Be-substituted SiGe (F-43m, 3.12% Be occupancy on the Ge site, 7.3×10²⁰ cm⁻³), ordered alloy, periodic array of neutral dopants, at the undoped r2SCAN lattice, no spin-orbit coupling by TASK on r2SCAN geometries (remark: not checked against measurements) => Ω_cell × rms hole–dopant matrix element Mkk′ for k and k′ 0.57 Å⁻¹ apart at 0.34 eV from the band edge 93 eV Å³